Compound & Symmetry & Functional & Result \\
\hline
C$_6$HCl$_2$N$_3$O$_6$ & #5 & rVV10 & G$_H$ 7.27 GPa; isotropic Young's modulus in the Voigt–Reuss–Hill (VRH) scheme 18.95 GPa; Poisson's ratio (Voigt–Reuss–Hill average) 0.304 \\
WPd$_8$ & #139 & MACE-MPA-0 (machine-learned potential) & G$_H$ 68.29 GPa; isotropic Young's modulus in the Voigt–Reuss–Hill (VRH) scheme 182.0 GPa; c$_{11}$ 287.3 GPa; c$_{12}$ 96.78 GPa; c$_{13}$ 155.6 GPa; c$_{33}$ 236.5 GPa \\
Li$_5$NI$_2$ & #71 & GGA-PBEsol & G$_H$ 13.87 GPa; isotropic Young's modulus in the Voigt–Reuss–Hill (VRH) scheme 35.21 GPa; Poisson's ratio (Voigt–Reuss–Hill average) 0.269; isotropic aggregate V$_P$ 3.713 km/s; transverse acoustic velocity v$_T$ in polycrystalline form 2.087 km/s \\
Fe9Co2Pt & P4/mmm & EAM (force field) & G$_H$ 81.83 GPa; isotropic Young's modulus in the Voigt–Reuss–Hill (VRH) scheme 215.8 GPa; c$_{11}$ 347.0 GPa; c$_{12}$ 86.28 GPa; c$_{13}$ 169.0 GPa; c$_{33}$ 242.8 GPa \\